First-principles data

Mn7 N9 W2 (001) surface (C2) / DFT-r2SCAN / work function Φ 3.96 eV
Fe1 Mo1 O6 Y2 (P21/c) / DFT-HSE06 / largest local moment 3.39 μB / μ_0M_s 0.20 T / E(lowest non-FM order) − E(FM) -45 meV per magnetic atom
ordered Mg0.8Hg0.2O (I4/m) / r2SCAN+rVV10 / mean atomic volume 10.4 Å³ per atom
Be3 Mo4 N8 Zn1 (Cm) / DFT-PBEsol / density 6.69 g cm⁻³ / formation energy ΔEcp relative to the most competing phases 40 meV atom⁻¹
Ag2 Hf1 O5 Rh1 (P-1) / DFT-r2SCAN / density 8.51 g cm⁻³ / formation energy ΔEcp relative to the most competing phases 61 meV atom⁻¹ / cohesion energy 5.10 eV atom⁻¹ / total density of states (TDOS) at EF 0.15 per eV per atom
Ga3 Si4 Sr2 (C2/m) / DFT-r2SCAN / density 3.91 g cm⁻³ / formation energy ΔEcp relative to the most competing phases 79 meV atom⁻¹ / cohesion energy 3.75 eV atom⁻¹ / total density of states (TDOS) at EF 0.30 per eV per atom
Ag1 Au6 Ba2 (C2) / DFT-r2SCAN / net spin moment 0.00 μ_B/atom
C1 Fe2 Zn2 (P-3m1), double counting: fixed, bands: r2scan, kelvin: 600 / r2SCAN+DMFT at 600 K with a fixed double counting, paramagnetic / DMFT gap in the paramagnetic phase 0.0 eV / largest long-time local moment (z component, paramagnetic DMFT) 0.88 μB / maximum DMFT instantaneous local moment √⟨m_z²⟩ 1.88 μB